Computed values

Formula; Symmetry; Case; Method; Remark; Result
Ni2 S6 Zr3; R3c; -; r2SCAN+rVV10; -; net moment 0.00 μB per atom
Co3 In1 S2 Sn1; R-3m; (0001) face, no spin; DFT-r2SCAN; -; work function 4.65 eV
Cu3 Sc1 Te4 Zn1; P-43m; -; DFT-HSE06; -; calculated band gap 2.00 eV
spinel ZnCo2O4; -; temperature: 300, mass of: Co, mass: 27.0; Boltzmann equation in the hybrid HSE06, with Co's mass set to 27; -; "share of the lattice thermal conductivity that is tunnelling between modes at 300 K by the Boltzmann equation in HSE06, with one element's mass changed 1.93 %; share of the heat-carrying phonons' scattering that is by four-phonon collisions at 300 K by the Boltzmann equation in HSE06, with one element's mass changed 2.7 %; free path beyond which half of the heat is carried at 300 K by the Boltzmann equation in HSE06, with one element's mass changed 203.6 nm; lattice thermal conductivity along a at 300 K by the Boltzmann equation in HSE06, with one element's mass changed 47.88 W/(m K); lattice thermal conductivity along b at 300 K by the Boltzmann equation in HSE06, with one element's mass changed 47.88 W/(m K); lattice thermal conductivity along c at 300 K by the Boltzmann equation in HSE06, with one element's mass changed 47.88 W/(m K)"
Ge5P12S5; Pm; -; DFT-HSE06; -; calculated band gap 0.98 eV
Lu4 O12 Zr3; P-1; -; DFT-HSE06; -; "calculated least direct gap 5.96 eV; calculated band gap with spin-orbit coupling 5.82 eV"
TmTa5B12; P6/mmm; -; DFT-r2SCAN; 4f moments left out; net moment 0.00 μB per atom
Br1 O2 Ta1; P6/mmm; -; DFT-r2SCAN; -; bulk modulus 31 GPa
O8 Sr3 Ta2; C2/c; -; DFT-r2SCAN; -; "shear modulus 39 GPa; Young's modulus 103 GPa"
Re2 Ta2 Ti1; I4/mmm; -; DFT-PBEsol; -; "density 16.47 g/cm³; energy above competing phases -8 meV/atom; states at Fermi level 0.47 per eV per atom"
N5 Ti4; I4/m; -; DFT-r2SCAN; -; "least plasma energy over polarisations 3.44 eV; ratio of the second-greatest to the greatest of the three principal plasma energies 0.90; share of sunlight that a flat surface absorbs 60 %; transmittance of daylight through a film 10 nm thick 36 %; plasmonic quality −ε1/ε2 at 633 nm 0.00; reflectance at 633 nm 39 %"
CoRuPS; Pmn21; -; DFT-r2SCAN; -; "density 6.80 g/cm³; energy above competing phases 174 meV/atom; cohesive energy 4.77 eV/atom; states at Fermi level 0.08 per eV per atom"